Within a learned potential, on slabs that it relaxed and DFT didn't, HgB<sub>18</sub>As<sub>4</sub>P<sub>16</sub> [P-42m] is found to have a mean surface energy of the equilibrium shape, from slabs that a learned potential relaxed and DFT didn't of 1.40 J/m², a share of the equilibrium shape on its main form of face, from slabs that a learned potential relaxed and DFT didn't of 53 %, a flatness of the equilibrium shape, from slabs that a learned potential relaxed and DFT didn't of 2.31, an elongation of the equilibrium shape, from slabs that a learned potential relaxed and DFT didn't of 1 and a sphericity of the equilibrium shape, from slabs that a learned potential relaxed and DFT didn't of 0.81. Mg2RhSb3O10(OH)2 [P-1] was studied in a learned potential, on slabs that it relaxed and DFT didn't, where its mean surface energy of the equilibrium shape, from slabs that a learned potential relaxed and DFT didn't equals 0.93 J/m², its share of the equilibrium shape on its main form of face, from slabs that a learned potential relaxed and DFT didn't equals 27 %, its flatness of the equilibrium shape, from slabs that a learned potential relaxed and DFT didn't equals 1.46, its elongation of the equilibrium shape, from slabs that a learned potential relaxed and DFT didn't equals 1.48 and its sphericity of the equilibrium shape, from slabs that a learned potential relaxed and DFT didn't equals 0.85. magnesium antimonide (MgSb<sub>6</sub>) [P-31m] was studied in a learned potential, on slabs that it relaxed and DFT didn't, where its mean surface energy of the equilibrium shape, from slabs that a learned potential relaxed and DFT didn't equals 0.26 J/m², its share of the equilibrium shape on its main form of face, from slabs that a learned potential relaxed and DFT didn't equals 47 %, its flatness of the equilibrium shape, from slabs that a learned potential relaxed and DFT didn't equals 1, its elongation of the equilibrium shape, from slabs that a learned potential relaxed and DFT didn't equals 1.23 and its sphericity of the equilibrium shape, from slabs that a learned potential relaxed and DFT didn't equals 0.94. 1:2 ordered perovskite Ba<sub>3</sub>NiNb<sub>2</sub>O<sub>9</sub> was studied in a learned potential, on slabs that it relaxed and DFT didn't, where its mean surface energy of the equilibrium shape, from slabs that a learned potential relaxed and DFT didn't equals 1.23 J/m², its share of the equilibrium shape on its main form of face, from slabs that a learned potential relaxed and DFT didn't equals 43 %, its flatness of the equilibrium shape, from slabs that a learned potential relaxed and DFT didn't equals 1.17, its elongation of the equilibrium shape, from slabs that a learned potential relaxed and DFT didn't equals 1 and its sphericity of the equilibrium shape, from slabs that a learned potential relaxed and DFT didn't equals 0.95. Fe<sub>4</sub>Ge<sub>2</sub>B [I4/mcm] was studied in a learned potential, on slabs that it relaxed and DFT didn't, where its mean surface energy of the equilibrium shape, from slabs that a learned potential relaxed and DFT didn't equals 1.81 J/m², its share of the equilibrium shape on its main form of face, from slabs that a learned potential relaxed and DFT didn't equals 43 %, its flatness of the equilibrium shape, from slabs that a learned potential relaxed and DFT didn't equals 1, its elongation of the equilibrium shape, from slabs that a learned potential relaxed and DFT didn't equals 1.21 and its sphericity of the equilibrium shape, from slabs that a learned potential relaxed and DFT didn't equals 0.94. Within a learned potential, on slabs that it relaxed and DFT didn't, CsTa20Te3Se5 [Cm] is found to have a mean surface energy of the equilibrium shape, from slabs that a learned potential relaxed and DFT didn't of 0.45 J/m², a share of the equilibrium shape on its main form of face, from slabs that a learned potential relaxed and DFT didn't of 79 %, a flatness of the equilibrium shape, from slabs that a learned potential relaxed and DFT didn't of 7.32, an elongation of the equilibrium shape, from slabs that a learned potential relaxed and DFT didn't of 1 and a sphericity of the equilibrium shape, from slabs that a learned potential relaxed and DFT didn't of 0.52. Within a learned potential, on slabs that it relaxed and DFT didn't, monoclinic NiP<sub>2</sub> [C2/c] is found to have a mean surface energy of the equilibrium shape, from slabs that a learned potential relaxed and DFT didn't of 1.63 J/m², a share of the equilibrium shape on its main form of face, from slabs that a learned potential relaxed and DFT didn't of 24 %, a flatness of the equilibrium shape, from slabs that a learned potential relaxed and DFT didn't of 1.4, an elongation of the equilibrium shape, from slabs that a learned potential relaxed and DFT didn't of 1.05 and a sphericity of the equilibrium shape, from slabs that a learned potential relaxed and DFT didn't of 0.94. strontium ruthenium oxide (Sr<sub>2</sub>RuO<sub>4</sub>) [Pbam] was studied in a learned potential, on slabs that it relaxed and DFT didn't, where its mean surface energy of the equilibrium shape, from slabs that a learned potential relaxed and DFT didn't equals 0.99 J/m², its share of the equilibrium shape on its main form of face, from slabs that a learned potential relaxed and DFT didn't equals 52 %, its flatness of the equilibrium shape, from slabs that a learned potential relaxed and DFT didn't equals 1.01, its elongation of the equilibrium shape, from slabs that a learned potential relaxed and DFT didn't equals 1.75 and its sphericity of the equilibrium shape, from slabs that a learned potential relaxed and DFT didn't equals 0.88. tin tantalum oxide (SnTa<sub>2</sub>O<sub>6</sub>) [P-1] was studied in a learned potential, on slabs that it relaxed and DFT didn't, where its mean surface energy of the equilibrium shape, from slabs that a learned potential relaxed and DFT didn't equals 0.24 J/m², its share of the equilibrium shape on its main form of face, from slabs that a learned potential relaxed and DFT didn't equals 75 %, its flatness of the equilibrium shape, from slabs that a learned potential relaxed and DFT didn't equals 5.72, its elongation of the equilibrium shape, from slabs that a learned potential relaxed and DFT didn't equals 1.17 and its sphericity of the equilibrium shape, from slabs that a learned potential relaxed and DFT didn't equals 0.54. iron gallium antimonide (Fe<sub>5</sub>Ga<sub>2</sub>Sb<sub>2</sub>) [P4<sub>2</sub>/m] was studied in a learned potential, on slabs that it relaxed and DFT didn't, where its mean surface energy of the equilibrium shape, from slabs that a learned potential relaxed and DFT didn't equals 0.94 J/m², its share of the equilibrium shape on its main form of face, from slabs that a learned potential relaxed and DFT didn't equals 35 %, its flatness of the equilibrium shape, from slabs that a learned potential relaxed and DFT didn't equals 1, its elongation of the equilibrium shape, from slabs that a learned potential relaxed and DFT didn't equals 1.31 and its sphericity of the equilibrium shape, from slabs that a learned potential relaxed and DFT didn't equals 0.93. Within a learned potential, on slabs that it relaxed and DFT didn't, Cu<sub>6</sub>Sn<sub>4</sub>Si<sub>6</sub>P<sub>12</sub>S [I-43m] is found to have a mean surface energy of the equilibrium shape, from slabs that a learned potential relaxed and DFT didn't of 1.08 J/m², a share of the equilibrium shape on its main form of face, from slabs that a learned potential relaxed and DFT didn't of 40 %, a flatness of the equilibrium shape, from slabs that a learned potential relaxed and DFT didn't of 1, an elongation of the equilibrium shape, from slabs that a learned potential relaxed and DFT didn't of 1 and a sphericity of the equilibrium shape, from slabs that a learned potential relaxed and DFT didn't of 0.97. Within a learned potential, on slabs that it relaxed and DFT didn't, strontium scandium antimonide (SrScSb) [P4/nmm] is found to have a mean surface energy of the equilibrium shape, from slabs that a learned potential relaxed and DFT didn't of 0.67 J/m², a share of the equilibrium shape on its main form of face, from slabs that a learned potential relaxed and DFT didn't of 40 %, a flatness of the equilibrium shape, from slabs that a learned potential relaxed and DFT didn't of 1.8, an elongation of the equilibrium shape, from slabs that a learned potential relaxed and DFT didn't of 1 and a sphericity of the equilibrium shape, from slabs that a learned potential relaxed and DFT didn't of 0.87. Bi7InS12 [Pm] (face: (0 0 1)) was studied in a learned potential, on slabs that it relaxed and DFT didn't, where its mean surface energy of the equilibrium shape, from slabs that a learned potential relaxed and DFT didn't equals 0.41 J/m², its share of the equilibrium shape on its main form of face, from slabs that a learned potential relaxed and DFT didn't equals 37 %, its flatness of the equilibrium shape, from slabs that a learned potential relaxed and DFT didn't equals 1.8, its elongation of the equilibrium shape, from slabs that a learned potential relaxed and DFT didn't equals 1, its sphericity of the equilibrium shape, from slabs that a learned potential relaxed and DFT didn't equals 0.88 and its share of the equilibrium shape on {001}, from slabs that a learned potential relaxed and DFT didn't equals 5 %. Within a learned potential, on slabs that it relaxed and DFT didn't, YPt2 [Fd-3m] is found to have a mean surface energy of the equilibrium shape, from slabs that a learned potential relaxed and DFT didn't of 2.06 J/m², a share of the equilibrium shape on its main form of face, from slabs that a learned potential relaxed and DFT didn't of 29 %, a flatness of the equilibrium shape, from slabs that a learned potential relaxed and DFT didn't of 1, an elongation of the equilibrium shape, from slabs that a learned potential relaxed and DFT didn't of 1 and a sphericity of the equilibrium shape, from slabs that a learned potential relaxed and DFT didn't of 0.99. HfGeTe [P4/nmm] was studied in a learned potential, on slabs that it relaxed and DFT didn't, where its mean surface energy of the equilibrium shape, from slabs that a learned potential relaxed and DFT didn't equals 0.53 J/m², its share of the equilibrium shape on its main form of face, from slabs that a learned potential relaxed and DFT didn't equals 70 %, its flatness of the equilibrium shape, from slabs that a learned potential relaxed and DFT didn't equals 5.4, its elongation of the equilibrium shape, from slabs that a learned potential relaxed and DFT didn't equals 1 and its sphericity of the equilibrium shape, from slabs that a learned potential relaxed and DFT didn't equals 0.61. Within a learned potential, on slabs that it relaxed and DFT didn't, cesium tin telluride (Cs<sub>2</sub>SnTe<sub>4</sub>) [P-1] is found to have a mean surface energy of the equilibrium shape, from slabs that a learned potential relaxed and DFT didn't of 0.17 J/m², a share of the equilibrium shape on its main form of face, from slabs that a learned potential relaxed and DFT didn't of 19 %, a flatness of the equilibrium shape, from slabs that a learned potential relaxed and DFT didn't of 1.26, an elongation of the equilibrium shape, from slabs that a learned potential relaxed and DFT didn't of 1.22 and a sphericity of the equilibrium shape, from slabs that a learned potential relaxed and DFT didn't of 0.88. BIG (Bi<sub>3</sub>Fe<sub>5</sub>O<sub>12</sub>) was studied in a learned potential, on slabs that it relaxed and DFT didn't, where its mean surface energy of the equilibrium shape, from slabs that a learned potential relaxed and DFT didn't equals 1.17 J/m², its share of the equilibrium shape on its main form of face, from slabs that a learned potential relaxed and DFT didn't equals 38 %, its flatness of the equilibrium shape, from slabs that a learned potential relaxed and DFT didn't equals 1, its elongation of the equilibrium shape, from slabs that a learned potential relaxed and DFT didn't equals 1 and its sphericity of the equilibrium shape, from slabs that a learned potential relaxed and DFT didn't equals 0.97. yttrium bismuth oxide (Y<sub>3</sub>BiO<sub>6</sub>) [Ia-3] was studied in a learned potential, on slabs that it relaxed and DFT didn't, where its mean surface energy of the equilibrium shape, from slabs that a learned potential relaxed and DFT didn't equals 0.91 J/m², its share of the equilibrium shape on its main form of face, from slabs that a learned potential relaxed and DFT didn't equals 100 %, its flatness of the equilibrium shape, from slabs that a learned potential relaxed and DFT didn't equals 1, its elongation of the equilibrium shape, from slabs that a learned potential relaxed and DFT didn't equals 1 and its sphericity of the equilibrium shape, from slabs that a learned potential relaxed and DFT didn't equals 0.85. Within a learned potential, on slabs that it relaxed and DFT didn't, cadmium indium telluride (CdIn<sub>2</sub>Te<sub>4</sub>) [P-42m] is found to have a mean surface energy of the equilibrium shape, from slabs that a learned potential relaxed and DFT didn't of 0.51 J/m², a share of the equilibrium shape on its main form of face, from slabs that a learned potential relaxed and DFT didn't of 41 %, a flatness of the equilibrium shape, from slabs that a learned potential relaxed and DFT didn't of 1.19, an elongation of the equilibrium shape, from slabs that a learned potential relaxed and DFT didn't of 1 and a sphericity of the equilibrium shape, from slabs that a learned potential relaxed and DFT didn't of 0.93. Rb2HgSe2 [C2/m] was studied in a learned potential, on slabs that it relaxed and DFT didn't, where its mean surface energy of the equilibrium shape, from slabs that a learned potential relaxed and DFT didn't equals 0.17 J/m², its share of the equilibrium shape on its main form of face, from slabs that a learned potential relaxed and DFT didn't equals 62 %, its flatness of the equilibrium shape, from slabs that a learned potential relaxed and DFT didn't equals 1.23, its elongation of the equilibrium shape, from slabs that a learned potential relaxed and DFT didn't equals 1.02 and its sphericity of the equilibrium shape, from slabs that a learned potential relaxed and DFT didn't equals 0.80. Mn4SiBi2 [I4/mcm] was studied in a learned potential, on slabs that it relaxed and DFT didn't, where its mean surface energy of the equilibrium shape, from slabs that a learned potential relaxed and DFT didn't equals 0.85 J/m², its share of the equilibrium shape on its main form of face, from slabs that a learned potential relaxed and DFT didn't equals 46 %, its flatness of the equilibrium shape, from slabs that a learned potential relaxed and DFT didn't equals 1, its elongation of the equilibrium shape, from slabs that a learned potential relaxed and DFT didn't equals 1.24 and its sphericity of the equilibrium shape, from slabs that a learned potential relaxed and DFT didn't equals 0.93. Within a learned potential, on slabs that it relaxed and DFT didn't, Fe4NiSb4 [I4/m] is found to have a mean surface energy of the equilibrium shape, from slabs that a learned potential relaxed and DFT didn't of 0.85 J/m², a share of the equilibrium shape on its main form of face, from slabs that a learned potential relaxed and DFT didn't of 59 %, a flatness of the equilibrium shape, from slabs that a learned potential relaxed and DFT didn't of 1, an elongation of the equilibrium shape, from slabs that a learned potential relaxed and DFT didn't of 1.87 and a sphericity of the equilibrium shape, from slabs that a learned potential relaxed and DFT didn't of 0.87. Ca4WSb4O13 [P4/m] was studied in a learned potential, on slabs that it relaxed and DFT didn't, where its mean surface energy of the equilibrium shape, from slabs that a learned potential relaxed and DFT didn't equals 0.24 J/m², its share of the equilibrium shape on its main form of face, from slabs that a learned potential relaxed and DFT didn't equals 62 %, its flatness of the equilibrium shape, from slabs that a learned potential relaxed and DFT didn't equals 1, its elongation of the equilibrium shape, from slabs that a learned potential relaxed and DFT didn't equals 1.58 and its sphericity of the equilibrium shape, from slabs that a learned potential relaxed and DFT didn't equals 0.87. gallium germanide (GaGe<sub>3</sub>) [I-42d] (face: (0 0 1)) was studied in a learned potential, on slabs that it relaxed and DFT didn't, where its mean surface energy of the equilibrium shape, from slabs that a learned potential relaxed and DFT didn't equals 0.68 J/m², its share of the equilibrium shape on its main form of face, from slabs that a learned potential relaxed and DFT didn't equals 86 %, its flatness of the equilibrium shape, from slabs that a learned potential relaxed and DFT didn't equals 1.02, its elongation of the equilibrium shape, from slabs that a learned potential relaxed and DFT didn't equals 1, its sphericity of the equilibrium shape, from slabs that a learned potential relaxed and DFT didn't equals 0.89 and its share of the equilibrium shape on {001}, from slabs that a learned potential relaxed and DFT didn't equals 5 %. Within a learned potential, on slabs that it relaxed and DFT didn't, intermetallic Y<sub>6</sub>Fe<sub>13</sub>Sn [I4/mcm] is found to have a mean surface energy of the equilibrium shape, from slabs that a learned potential relaxed and DFT didn't of 1.62 J/m², a share of the equilibrium shape on its main form of face, from slabs that a learned potential relaxed and DFT didn't of 30 %, a flatness of the equilibrium shape, from slabs that a learned potential relaxed and DFT didn't of 1.4, an elongation of the equilibrium shape, from slabs that a learned potential relaxed and DFT didn't of 1 and a sphericity of the equilibrium shape, from slabs that a learned potential relaxed and DFT didn't of 0.94. Within a learned potential, on slabs that it relaxed and DFT didn't, cesium iridium antimonide (Cs<sub>2</sub>Ir<sub>3</sub>Sb<sub>3</sub>) [P6<sub>3</sub>/mcm] (face: (0 0 1)) is found to have a mean surface energy of the equilibrium shape, from slabs that a learned potential relaxed and DFT didn't of 0.52 J/m², a share of the equilibrium shape on its main form of face, from slabs that a learned potential relaxed and DFT didn't of 59 %, a flatness of the equilibrium shape, from slabs that a learned potential relaxed and DFT didn't of 2.74, an elongation of the equilibrium shape, from slabs that a learned potential relaxed and DFT didn't of 1, a sphericity of the equilibrium shape, from slabs that a learned potential relaxed and DFT didn't of 0.75 and a share of the equilibrium shape on {001}, from slabs that a learned potential relaxed and DFT didn't of 59 %. Within a learned potential, on slabs that it relaxed and DFT didn't, intermetallic NaTiBi [I4/mmm] (face: (0 0 1)) is found to have a mean surface energy of the equilibrium shape, from slabs that a learned potential relaxed and DFT didn't of 0.50 J/m², a share of the equilibrium shape on its main form of face, from slabs that a learned potential relaxed and DFT didn't of 51 %, a flatness of the equilibrium shape, from slabs that a learned potential relaxed and DFT didn't of 2.37, an elongation of the equilibrium shape, from slabs that a learned potential relaxed and DFT didn't of 1, a sphericity of the equilibrium shape, from slabs that a learned potential relaxed and DFT didn't of 0.81 and a share of the equilibrium shape on {001}, from slabs that a learned potential relaxed and DFT didn't of 51 %. Within a learned potential, on slabs that it relaxed and DFT didn't, intermetallic Na<sub>3</sub>CoPt<sub>2</sub>Sn<sub>3</sub> [P-62m] (face: (0 0 1)) is found to have a mean surface energy of the equilibrium shape, from slabs that a learned potential relaxed and DFT didn't of 0.71 J/m², a share of the equilibrium shape on its main form of face, from slabs that a learned potential relaxed and DFT didn't of 64 %, a flatness of the equilibrium shape, from slabs that a learned potential relaxed and DFT didn't of 1.19, an elongation of the equilibrium shape, from slabs that a learned potential relaxed and DFT didn't of 1, a sphericity of the equilibrium shape, from slabs that a learned potential relaxed and DFT didn't of 0.94 and a share of the equilibrium shape on {001}, from slabs that a learned potential relaxed and DFT didn't of 0.00 %. Within a learned potential, on slabs that it relaxed and DFT didn't, iron oxide (Fe<sub>2</sub>O<sub>3</sub>) [C2/m] is found to have a mean surface energy of the equilibrium shape, from slabs that a learned potential relaxed and DFT didn't of 1.20 J/m², a share of the equilibrium shape on its main form of face, from slabs that a learned potential relaxed and DFT didn't of 39 %, a flatness of the equilibrium shape, from slabs that a learned potential relaxed and DFT didn't of 1.05, an elongation of the equilibrium shape, from slabs that a learned potential relaxed and DFT didn't of 1.14 and a sphericity of the equilibrium shape, from slabs that a learned potential relaxed and DFT didn't of 0.91. intermetallic BaLa<sub>2</sub>Ga<sub>5</sub> [R-3m] was studied in a learned potential, on slabs that it relaxed and DFT didn't, where its mean surface energy of the equilibrium shape, from slabs that a learned potential relaxed and DFT didn't equals 0.63 J/m², its share of the equilibrium shape on its main form of face, from slabs that a learned potential relaxed and DFT didn't equals 62 %, its flatness of the equilibrium shape, from slabs that a learned potential relaxed and DFT didn't equals 3.23, its elongation of the equilibrium shape, from slabs that a learned potential relaxed and DFT didn't equals 1 and its sphericity of the equilibrium shape, from slabs that a learned potential relaxed and DFT didn't equals 0.73. Within a learned potential, on slabs that it relaxed and DFT didn't, PbS [P-6m2] is found to have a mean surface energy of the equilibrium shape, from slabs that a learned potential relaxed and DFT didn't of 0.45 J/m², a share of the equilibrium shape on its main form of face, from slabs that a learned potential relaxed and DFT didn't of 45 %, a flatness of the equilibrium shape, from slabs that a learned potential relaxed and DFT didn't of 1, an elongation of the equilibrium shape, from slabs that a learned potential relaxed and DFT didn't of 1.04 and a sphericity of the equilibrium shape, from slabs that a learned potential relaxed and DFT didn't of 0.97. Sr2B2N3I [P21] was studied in a learned potential, on slabs that it relaxed and DFT didn't, where its mean surface energy of the equilibrium shape, from slabs that a learned potential relaxed and DFT didn't equals 0.53 J/m², its share of the equilibrium shape on its main form of face, from slabs that a learned potential relaxed and DFT didn't equals 38 %, its flatness of the equilibrium shape, from slabs that a learned potential relaxed and DFT didn't equals 1.89, its elongation of the equilibrium shape, from slabs that a learned potential relaxed and DFT didn't equals 1.22 and its sphericity of the equilibrium shape, from slabs that a learned potential relaxed and DFT didn't equals 0.82.